{"formula": "MgMoF₆", "sg": "#12", "case": "isolated sheet, number of layers: 1", "xc": "HLE16", "E_vac − E_CBM [eV]": 8.98}